{"formula": "gaseous WO(NMe2)", "case": "name: (dimethylamido)oxotungsten", "xc": "PBE0-D3(BJ)//ωB97X-D3(BJ)", "remark": "not checked against measurements; a ground state's spin is unsure", "adiabatic IE [eV]": 7.24, "EA (adiabatic) [eV]": 0.98, "negative-ion vertical detachment energy [eV]": 1.06}
{"formula": "S on the Cu site at the (101)[010] symmetric tilt grain boundary of θ-CuAl₂", "case": "1.08 at/nm² of solute", "xc": "r2SCAN", "remark": "a lower structure of the clean boundary exists", "shortest S-Al contact [Å]": 2.29, "shortest S-Cu contact [Å]": 2.87, "change in grain boundary normal expansion with respect to the clean boundary [Å]": 0.12}
{"formula": "fluorinated β-Ga2O3(010), with 11.6 F per nm²", "case": "reaction Ga* + 3 F* + HBr(g) → Ga vacancy + GaF2Br(g) + HF(g) at a top Ga atom (originally bonded to 3 F and 2 O), 1.37 nm² cell", "xc": "ωB97M-V//r²SCAN+rVV10", "remark": "r2SCAN+rVV10 missed its lab check on which materials etch; the surface is metastable, as it has a lower form", "net reaction energy per atom removed [eV]": 4.33}
{"formula": "α-cristobalite SiO₂(101) slab bearing 4.9 single silanols (≡Si-OH) per square nanometer of surface", "case": "band of the antisymmetric Si-O stretch of O bonded to two Si (one mode per cell) at the reacting site before the step O-SiH2I* + H2O → O-SiH2(OH)* + HI (earlier: SiH2I2 binds at O-H and loses I as HI), computational cell 1.6 nm² in area", "xc": "PBEsol", "remark": "not checked against measurements; rough, from few k-points", "sum of the two in-plane components of the infrared intensity per cell [km/mol]": 150}
{"formula": "Re at the Mo/TaN coincidence phase boundary, (110) plane of Mo against the N-terminated (0001) plane of WC-type TaN", "case": "solute coverage 1 atom per 1.05 nm², 15:14 coincidence cell, 0.4° rotation, TaN strained 1.4% and -0.7%", "xc": "r2SCAN", "remark": "this method missed its lab check; an idealized interface, with no sites tried inside the TaN; the fracture surfaces are metastable; may not be fully relaxed", "Rice-Wang ΔW_sep per solute, solute retained on the cleaved Mo surface (< 0 embrittling) [eV]": 0.17, "ΔW_sep (solute on the Mo fracture surface) [J m-2]": 0.03}
{"formula": "the aqueous cleavage of the Ge-Ge bond of GeH(OH)2-GeH3 (a cluster model of germanium) by OH⁻", "case": "3 further explicit waters, etchant at 1 mol/L, associative path", "xc": "ωB97M-V/SMD//B3LYP-D4", "remark": "this method missed its lab check", "G_rel of the reactant complex (RC) at 25 °C, with the infinitely separated reactants set to zero [kJ mol⁻¹]": 19.3, "Gibbs energy of activation Δ‡G for TS1 measured from the isolated reactants (formation of the Ge-O bond, 25 °C) [kJ mol⁻¹]": 36.7, "Gibbs free energy of the first intermediate (adduct) relative to the separated reactants at 25 °C [kJ mol⁻¹]": 26.7, "Gibbs free energy ΔG at 25 °C of the second transition state, in which the Ge–Ge bond breaks, referenced to infinitely separated reactants [kJ mol⁻¹]": 63.6, "ΔG(separated reactants → Int2) at 25 °C, with the bond cleaved and a new substituent on the central atom [kJ mol⁻¹]": 48.1, "G_rel of the 3rd TS (H transfer, T = 25 °C, zero at separated reactants) [kJ mol⁻¹]": 74.9}
{"formula": "polar orthorhombic (Pca21) ZrO2 with Ga on 6.25% of the cation sites and compensating vacancies on 1.56% of the O sites", "case": "(001) film at -3% biaxial strain, one quasi-random Zr30Ga2O63 cell, single domain, axis 1 the long one and 3 along the polarization as counted from fluorite", "xc": "LDA", "remark": "not checked against measurements; functionals disagree widely", "stress-form piezoelectric constant (e33) [C m⁻²]": -0.31}
{"formula": "Al₅W", "sg": "P6₃22", "xc": "RPBE", "remark": "not checked against measurements", "Fermi surface area (both spin channels included) [Å⁻²]": 12.0, "Fermi velocity averaged over the Fermi surface [×10⁵ m/s]": 7.63, "DOS at EF [states/(eV atom)]": 0.165}
{"formula": "amorphous multicomponent oxide with In, Ga and Zn cations in a mole ratio of 1:1:2", "case": "Zn atom (bonded to 4 O at 1.96 to 2.04 Å), melt-quench model no. 1, without defects", "xc": "LAK on r²SCAN geometries", "remark": "such values missed their lab check; a learned potential made the glass", "C_Q(⁶⁷Zn) [MHz]": 9.7}
{"formula": "an adlayer of CH3C on Co/Si-terminated CoSi(100)", "case": "1.17 nm² cell", "xc": "rev-vdW-DF2", "remark": "the surface itself rearranges", "work function at a coverage of 8.5 per nm² [eV]": 3.61, "mean atoms-in-molecules (Bader) net charge per adsorbate at 8.5 per square nanometre [e]": -1.25, "work function at a coverage of 10.2 per nm² [eV]": 3.56, "mean atoms-in-molecules (Bader) net charge per adsorbate at 10.2 per square nanometre [e]": -1.44}
{"formula": "gas-phase dissociative ionization e⁻ + V(NEtMe)3 → V(NEtMe)2⁺ + NEtMe + 2 e⁻", "xc": "PBE0-D3(BJ)//ωB97X-D3(BJ)", "remark": "not checked against measurements", "thermodynamic threshold (T = 0 K) [eV]": 8.64}
{"formula": "180° domain wall on (010) in polar orthorhombic (Pca21) ZrO₂", "case": "Pbca-like wall (tetragonal pattern reversed, polar layers in register), -2% biaxial strain across the polar axis", "xc": "r²SCAN+rVV10", "remark": "not checked against measurements", "areal energy density of the domain wall [mJ/m²]": -60.7, "DW motion barrier for a uniform one-step displacement of the whole wall, O confined to its cation tetrahedron [mJ/m²]": 399.7, "intrinsic coercive field for rigid wall motion at 0 K, with O atoms staying within their cation tetrahedra [MV/cm]": 21, "difference in polarization between the two sides of the wall, O staying in its cation tetrahedron [μC/cm²]": 121.3, "lattice expansion perpendicular to the wall plane [pm]": -4}